Calculated properties

- monoclinic lutetium yttrium iridium iodide LuY2IrI3 [#11]: r2SCAN+rVV10 atomic volume 31.4 Å^3/atom
- NaLiBr2 [Pmc21]: r2SCAN, of the electrons alone, at long wavelengths optical refractive index 1.559, n_max − n_min 0.011
- tetragonal magnesium platinum silicide Mg2Pt4Si [#123]: DFT-r2SCAN ρ(300 K) for 8 nm × 8 nm wire from r2SCAN 16.1 μΩ·cm
- monoclinic Y2O2(O2) [#14]: DFT-HSE06 calculated bandgap 5.77 eV
- rhombohedral zinc gallium rhodium oxide Zn3GaRhO6 [#160]: DFT-HSE06 calculated smallest direct band-gap energy Eg,dir 2.33 eV
- YNiBeSi [Cmcm], wavelength: 633, thickness: 10: DFT-PBEsol lowest plasma energy Ep over electric-field directions 2.74 eV, 633 nm reflectivity 54 %, −Re(ε)/Im(ε) at a wavelength of 633 nm 0.00, CIELAB L* 78, colour coordinate a* 0.00, yellowness (b*) 5
- tetragonal bismuth phosphate [#121]: DFT-r2SCAN mass density 6.56 g cm⁻³, E_hull (compound itself excluded from the hull) 33 meV atom⁻¹, atomisation energy per atom 4.89 eV atom⁻¹ [experimental value: BiPO4 (P21/m): density = 6.323 g/cm³]
- SrMg2Sn2 [P4/nmm], wavelength: 633, thickness: 10: r2SCAN+rVV10 lowest plasma energy Ep over electric-field directions 0.70 eV, ωp,mid/ωp,max (principal values) 1, 633 nm reflectivity 42 %, −Re(ε)/Im(ε) at a wavelength of 633 nm 0.00, CIELAB L* 75, colour coordinate a* -2
- KScO2 [R-3m]: DFT-r2SCAN mass density 3.53 g cm⁻³, E_hull (compound itself excluded from the hull) -115 meV atom⁻¹, atomisation energy per atom 5.66 eV atom⁻¹ [experimental value: density = 3.46 g/cm³ (α-NaFeO2 type, powder)]
- tetragonal intermetallic La2AcCd [#123]: r2SCAN+rVV10 total magnetic moment per atom 0.00 μB/atom
- monoclinic SiClF2 [#14]: an independent-particle absorption spectrum (r2SCAN+rVV10, shifted to HSE06's gap) birefringence at 589 nm 0.182, real part of the complex refractive index at 589 nm 1.69, calculated blueshift of the optical absorption onset from the electronic band gap 0.02 eV
- tetragonal HfNbCN [#123]: PBEsol with the coupling to phonons Sommerfeld constant γ 5.79 mJ/(mol K²)
- Hg2Nb2O6Se [Fd-3m]: HSE06, on the structure from r2SCAN optical dielectric constant ε∞ calculated with HSE06 6.32
- alpha-bismuth triborate [#5]: a fit to the RPA's screening (on r2SCAN's bands) inverse screening length 1.38 Å⁻¹
- KBrO3 [R3m]: DFT-r2SCAN hydrostatic piezoelectric coefficient dh 32.4 pC/N, lowest principal piezoelectric d coefficient (E ∥ polar axis) -6.2 pC/N, largest shear component of the piezoelectric tensor dij 36.9 pC/N, max. thickness-shear k² 14.9 %
- cubic intermetallic MgIrBi [#216]: DFT-r2SCAN total magnetic moment per atom 0.00 μB/atom